Simulation summary

α-GaN, F_i-O_N complex, charge 0, Cs symmetry, local vibrational mode: the 2nd highest of 5, mostly of atoms other than the defect's O and F by DFT-r2SCAN (remark: may lie within the host's longitudinal optical band) → share of the mode's kinetic energy (on an N 2.35 Å from the defect's F, the higher in share of 2 such) 0.38, share of the mode's kinetic energy (on an N 2.35 Å from the defect's F, the lower in share of 2 such) 0.34, share of the mode's kinetic energy (on the defect's F) 0.05